Computed values

compound	symmetry	case	method	remark	result
the N-terminated rock-salt TaN(111) / fcc Cu(111) junction	-	listed from the bottom up, matched at 9:13 surface cells, strained by up to 1.2%, each crystal's close-packed rows turned from the last one's by 14°	PBEsol + Landauer transport	the same calculation in r2SCAN missed its lab check on sharp joins of pure metals; an idealized interface; a form of nearly equal energy has another resistance; a layer is distorted or partly rebuilt; this functional has a lower form	RA product 3.29 fΩ m²; average probability that an electron coming from the upper Cu is reflected 77.7 %; areal Landauer conductance 0.2480 ×10¹⁵ S/m²
hexagonal gallium mononitride	P6_3mc, no. 186	interstitial O at the threading screw (c-type) dislocation, screw dislocation, b = [0001], line parallel to b, lowest-energy core configuration found, 1 defect per 10.4 Å of dislocation length	DFT-r2SCAN	-	shortest bond length of O at the dislocation core in the +2 charge state 1.85 Å; q_Löwdin(O) at the dislocation core, defect charge q = +2 -0.69 e; distance of the lowest-energy site from the dislocation core centre, charge state +2 3.2 Å; ΔV/V (Voronoi) of its most favorable site in the clean core (q = +2) 1.0 %
wurtzite aluminium nitride	P6_3mc, no. 186	substitutional Ti on the Al site paired with substitutional O on the N site (Ti_Al–O_N), charge -1, spin 3/2, about C1 symmetry, nucleus: Al with 4 N at 1.81 to 1.90 Å, 3.2 Å from the atom with the most spin	r²SCAN on HSE06 geometries	the isotropic part lacks core polarization	a_iso(²⁷Al) 13.7 MHz; ²⁷Al dipolar hyperfine coupling b (A∥ = a_iso + 2b) 0.79 MHz
chlorine-covered germanium (110) surface	-	neutral Al atom on Ge's site, A = 1.36 nm² per surface cell	r²SCAN+rVV10	this method missed its lab check; includes a rearrangement of the surface; includes the strain of a crowded layer	segregation energy from layer 6 to the outermost layer, with the receiving site's Cl lost to the gas phase as ½ Cl2 (negative values favour segregation) 1.07 eV
monolayer TaOClI in the NbOI2 structure, Cl on the upper side and I on the lower side	-	optimized from a polar starting geometry	r²SCAN+rVV10	not checked against measurements; it has no polar well	shortest Ta-O bond distance (Ta coordination number 6) 1.92 Å; maximum Ta-O distance for Ta with 6 neighbors 1.93 Å; shortest Ta-Cl bond distance (Ta coordination number 6) 2.46 Å; maximum Ta-Cl distance for Ta with 6 neighbors 2.58 Å; shortest Ta-I bond distance (Ta coordination number 6) 2.75 Å; maximum Ta-I distance for Ta with 6 neighbors 2.84 Å
monoclinic zirconium(IV) oxide	-	substitutional Ta on the Zr site paired with substitutional Ca on the Zr site (Ta_Zr–Ca_Zr), charge -2, spin 1/2, about C1 symmetry, nucleus: Ca with 7 O at 2.22 to 2.43 Å, part of the defect, 3.31 Å from the atom with the most spin	DD-PBE0 on HSE06 geometries	-	⁴³Ca nuclear quadrupole coupling constant -1.60 MHz; net unpaired spin inside the atomic Voronoi polyhedron 0.001 electrons
bare (111)-oriented Al	-	band of the wag of CH2 bonded to C and Ru (2 modes per cell) at the reacting site after the step Ru(dmbd)(CO)3 → Ru(dmbd)(CO)2* + CO* (dmbd = 2,3-dimethylbutadiene), in-plane cell area of 1.1 nm²	r²SCAN+rVV10	the product may have lower forms	portion of the band attributable to the stated motion 77 %
aqueous cleavage of the Si-B bond of SiF3-BH3⁻ (a cluster model of boron-doped silicon) by water	-	3 additional explicit water molecules, pure water, associative mechanism	LC-ωPBE-D3(BJ)/SMD//B3LYP-D4	this method missed its lab check	Δ‡G at 25 °C (greatest increase from the reactants or any preceding local minimum) 136.2 kJ/mol; log10 of the reaction rate per bond in 1/s from the Eyring equation for pure water at 25 °C -11.1